PBE0-D3(BJ)//ωB97X-D3(BJ) gives the gas-phase dissociation Mg(OH)(OMe) → Mg(OMe) + OH (remark: not checked against measurements) a bond dissociation energy (BDE) at 0 K of 4.38 eV.
CCSD(T)//ωB97X-D3(BJ) gives the unimolecular decomposition of RhF3(g) to RhF2(g) and F(g) (remark: not checked against measurements) a bond dissociation energy (BDE) at 0 K of 2.51 eV.
ωB97M-V//ωB97X-D3(BJ) predicts that the gas-phase dissociation RhCp(CO)(OH2) → RhCp(CO) + H2O (remark: not checked against measurements; a ground state's spin is unsure) has a bond dissociation energy (BDE) at 0 K of 0.74 eV.
B2GP-PLYP-D3(BJ)//ωB97X-D3(BJ) predicts that the gas-phase dissociation InCl2(NHtBu) → InCl(NHtBu) + Cl (remark: not checked against measurements) has a bond dissociation energy (BDE) at 0 K of 3.80 eV.
r2SCAN-D4//ωB97X-D3(BJ) predicts that the gas-phase dissociation MoCl2(OMe) → MoCl(OMe) + Cl (remark: not checked against measurements) has a bond dissociation energy (BDE) at 0 K of 4.28 eV.
PBE0-D3(BJ)//ωB97X-D3(BJ) gives the gas-phase dissociation AlF3(thf) → AlF3 + THF (thf: tetrahydrofuran) (remark: not checked against measurements) a bond dissociation energy (BDE) at 0 K of 1.63 eV.
r2SCAN-D4//ωB97X-D3(BJ) gives the unimolecular decomposition of MoOS2(g) to MoOS(g) and S(g) (remark: not checked against measurements) a bond dissociation energy (BDE) at 0 K of 4.37 eV.
PBE0-D3(BJ)//ωB97X-D3(BJ) predicts that the gas-phase dissociation Cu(acac)(CNMe) → Cu(acac) + CNMe (CNMe: methyl isocyanide, acac: acetylacetonato) (remark: not checked against measurements) has a bond dissociation energy (BDE) at 0 K of 1.86 eV.
CCSD(T)//ωB97X-D3(BJ) predicts that the loss of CO from W(CO)(PH3) to give W(PH3) in the gas phase (remark: not checked against measurements; a ground state's spin is unsure) has a bond dissociation energy (BDE) at 0 K of 1.58 eV.
B2GP-PLYP-D3(BJ)//ωB97X-D3(BJ) gives the unimolecular decomposition of ZrHCl3(g) to ZrHCl2(g) and Cl(g) (remark: not checked against measurements) a bond dissociation energy (BDE) at 0 K of 5.13 eV.
B2GP-PLYP-D3(BJ)//ωB97X-D3(BJ) gives the gas-phase dissociation FeCp2 → FeCp + Cp (remark: not checked against measurements; a ground state's spin is unsure) a bond dissociation energy (BDE) at 0 K of 4.75 eV.
CCSD(T)//ωB97X-D3(BJ) predicts that the gas-phase dissociation SnBrI2 → SnBrI + I (remark: not checked against measurements) has a bond dissociation energy (BDE) at 0 K of 0.87 eV.
CCSD(T)//ωB97X-D3(BJ) predicts that the gas-phase dissociation PHMe → PMe + H (remark: not checked against measurements) has a bond dissociation energy (BDE) at 0 K of 3.17 eV.
B2GP-PLYP-D3(BJ)//ωB97X-D3(BJ) predicts that the gas-phase dissociation BMe2(NEt2) → BMe2 + NEt2 (remark: not checked against measurements) has a bond dissociation energy (BDE) at 0 K of 5.23 eV.
B2GP-PLYP-D3(BJ)//ωB97X-D3(BJ) gives the gas-phase dissociation SiCl3(dmae) → SiCl3 + dmae (dmae: 2-dimethylaminoethoxo) (remark: not checked against measurements) a bond dissociation energy (BDE) at 0 K of 5.15 eV.
PBE0-D3(BJ)//ωB97X-D3(BJ) gives the gas-phase dissociation i-C4H10 → iBu + H (parent molecule: isobutane) (remark: not checked against measurements) a bond dissociation energy (BDE) at 0 K of 4.16 eV.
CCSD(T)//ωB97X-D3(BJ) gives the gas-phase dissociation BH(NEt2) → B(NEt2) + H (remark: not checked against measurements) a bond dissociation energy (BDE) at 0 K of 2.90 eV.
B2GP-PLYP-D3(BJ)//ωB97X-D3(BJ) predicts that the gas-phase dissociation Bi(OtBu)3 → Bi(OtBu)2 + OtBu (remark: not checked against measurements) has a bond dissociation energy (BDE) at 0 K of 2.94 eV.
B2GP-PLYP-D3(BJ)//ωB97X-D3(BJ) gives the gas-phase dissociation BMe2(OH) → BMe(OH) + CH3 (remark: not checked against measurements) a bond dissociation energy (BDE) at 0 K of 4.31 eV.
B2GP-PLYP-D3(BJ)//ωB97X-D3(BJ) gives the gas-phase dissociation Se(OEt)2 → Se(OEt) + OEt (remark: not checked against measurements; a structure keeps a stray imaginary mode) a bond dissociation energy (BDE) at 0 K of 2.40 eV.
ωB97M-V//ωB97X-D3(BJ) predicts that the gas-phase dissociation ZrCl(OEt) → ZrCl + OEt (remark: not checked against measurements; a ground state's spin is unsure; a structure keeps a stray imaginary mode) has a bond dissociation energy (BDE) at 0 K of 5.16 eV.
B2GP-PLYP-D3(BJ)//ωB97X-D3(BJ) gives the unimolecular decomposition of GaBr3(g) to GaBr2(g) and Br(g) (remark: not checked against measurements) a bond dissociation energy (BDE) at 0 K of 3.49 eV.
r2SCAN-D4//ωB97X-D3(BJ) predicts that the unimolecular decomposition of Ta(SiH3)Cl4(g) to Ta(SiH3)Cl3(g) and Cl(g) (remark: not checked against measurements) has a bond dissociation energy (BDE) at 0 K of 3.98 eV.
B2GP-PLYP-D3(BJ)//ωB97X-D3(BJ) gives the gas-phase dissociation MoOCl(OEt) → MoCl(OEt) + O (remark: not checked against measurements) a bond dissociation energy (BDE) at 0 K of 6.95 eV.
B2GP-PLYP-D3(BJ)//ωB97X-D3(BJ) gives the gas-phase dissociation RuO3F2 → RuO2F2 + O (remark: not checked against measurements) a bond dissociation energy (BDE) at 0 K of 0.93 eV.
CCSD(T)//ωB97X-D3(BJ) gives the gas-phase dissociation MeNHNH2 → N2H3 + CH3 (parent molecule: methylhydrazine) (remark: not checked against measurements) a bond dissociation energy (BDE) at 0 K of 2.75 eV.
B2GP-PLYP-D3(BJ)//ωB97X-D3(BJ) predicts that the gas-phase dissociation SnH2(PH3) → SnH2 + PH3 (remark: not checked against measurements) has a bond dissociation energy (BDE) at 0 K of 0.68 eV.
r2SCAN-D4//ωB97X-D3(BJ) predicts that the unimolecular decomposition of GeHCl2(g) to GeCl2(g) and H(g) (remark: not checked against measurements) has a bond dissociation energy (BDE) at 0 K of 1.40 eV.
r2SCAN-D4//ωB97X-D3(BJ) gives the gas-phase dissociation Al(acac)2 → Al(acac) + acac (acac: acetylacetonato) (remark: not checked against measurements) a bond dissociation energy (BDE) at 0 K of 5.13 eV.
r2SCAN-D4//ωB97X-D3(BJ) predicts that the unimolecular decomposition of CF3CH2(g) to CF3CH(g) and H(g) (parent molecule: 2,2,2-trifluoroethyl radical) (remark: not checked against measurements) has a bond dissociation energy (BDE) at 0 K of 4.67 eV.
B2GP-PLYP-D3(BJ)//ωB97X-D3(BJ) predicts that the gas-phase dissociation SiH2(OMe)2 → SiH(OMe)2 + H (remark: not checked against measurements) has a bond dissociation energy (BDE) at 0 K of 3.94 eV.
r2SCAN-D4//ωB97X-D3(BJ) predicts that the gas-phase dissociation Mg(OAc) → Mg + OAc (remark: not checked against measurements) has a bond dissociation energy (BDE) at 0 K of 3.58 eV.